| formula | symmetry | case | functional | electron work function [eV] |
|---|---|---|---|---|
| Ta2FeOsAl2 | #63 | (111) facet | r2SCAN | 4.23 |
| HfMo7 | #12 | (201) facet | r2SCAN | 4.47 |